Simulation summary

GGA-PBEsol predicts that Zr<sub>2</sub>HfMg (Pmm2) (at a pressure of 2 GPa) (remark: doubtful) has a Fermi velocity averaged over the Fermi surface of 2.059 10⁵ m/s.
PBE+D3 predicts that Sn<sub>2</sub>CuAg (P3m1) (remark: doubtful) has a Fermi velocity averaged over the Fermi surface of 9.351 10⁵ m/s.
WC predicts that SnSb (P4/mmm) (+1.5% uniaxial strain along [110], other dimensions held) (remark: doubtful) has a Fermi velocity averaged over the Fermi surface of 11.61 10⁵ m/s and an E<sub>strain</sub> of 1.713 meV/atom.
GGA-PBEsol gives AlAg (P6<sub>3</sub>/mmc) (constrained to the CoAl lattice) (remark: doubtful) a Fermi velocity averaged over the Fermi surface of 7.965 10⁵ m/s.
WC gives CsCl-type CoSi (Pm-3m) (remark: doubtful) a Fermi velocity averaged over the Fermi surface of 2.499 10⁵ m/s.
r²SCAN gives L12-ordered AgCu<sub>3</sub> (-2% (001) biaxial strain) (remark: doubtful) a Fermi velocity averaged over the Fermi surface of 8.822 10⁵ m/s.
DFT-LDA predicts that Ag<sub>2</sub>Ni (I4/mmm) has a Fermi velocity averaged over the Fermi surface of 4.812 10⁵ m/s.
r²SCAN gives CuCaOS (Pmmm) a Fermi velocity averaged over the Fermi surface of 6.597 10⁵ m/s.